Simulation summary

r²SCAN run on amorphous InGaZnO4 with a low mass density of 4.75 g cm⁻³, O atom (bonded to 1 In, 1 Ga and 1 Zn; 3.56 Å from the defect) at interstitial H (charge -1; as H on metal; nearest metals Ga at 1.6 Å, In at 2.6 Å, Zn at 2.7 Å, In at 3.4 Å and Ga at 3.6 Å) (remark: not checked against measurements; a learned potential made the glass; usually not the lowest form at this charge; without the cell's charged background, about 0.2 eV higher per unit of positive charge; with the core hole its sign may differ) finished: initial-state contribution to the O 1s binding energy shift from the average over O atoms in the defect-free film = 0.02 eV, ΔEB(O 1s, initial state) with respect to the same site in the defect-free cell = 0.14 eV